* Ca2P2Sr (P-3m1): r²SCAN+rVV10 energy of formation -1.35 eV/atom
* Ni3ZnN (Pm-3m): DFT-r2SCAN energy of formation -0.17 eV/atom
* Mg3PrRu (P2_1/m), spin polarisation off: DFT-r2SCAN energy of formation -0.10 eV/atom
* N2SnTi3 (P6_3/mmc): DFT-r2SCAN energy of formation -1.40 eV/atom
* Cu2In9Rb (P6/mmm): r²SCAN+rVV10 energy of formation -0.08 eV/atom
* Cu7LaO12 (Im-3): DFT-HSE06 energy of formation -0.74 eV/atom
* Ag2F7Zr (C2/c): r²SCAN+rVV10 energy of formation -2.70 eV/atom
* BaO4Sn3 (P2_1/c): r²SCAN+rVV10 energy of formation -1.79 eV/atom
* GeRb2Te4Zn (I-42m): DFT-r2SCAN energy of formation -0.73 eV/atom
* Ge3La8SbTe4 (R-3m): r²SCAN+rVV10 energy of formation -1.56 eV/atom
* As2CsFe4 (R-3m): DFT-r2SCAN energy of formation -0.23 eV/atom
* barium calcium tungsten oxide (I4/m): DFT-r2SCAN energy of formation -3.07 eV/atom